Calculated properties

At the r2SCAN shifted to the HSE06 gap level, CeLiNa₂F₈ [#10] shows a direct absorption edge (α = 1 μm⁻¹) of 4.33 eV, a calculated absorption onset relative to the band gap of 0.01 eV, a direct absorption edge (α = 10 μm⁻¹) of 4.36 eV, a 589 nm absorption coefficient due to k-conserving transitions of 0.00 per μm and an ideal solar cell efficiency η (thickness L = 0.5 μm, direct absorption) of 0.0 %.
At the r2SCAN level, Ag₃BO₃ [#167] shows a C11 of 159 GPa, a C12 of 116 GPa, a C13 of 83.2 GPa, a C33 of 63.8 GPa, a C44 of 13.9 GPa and a C14 of -13.5 GPa.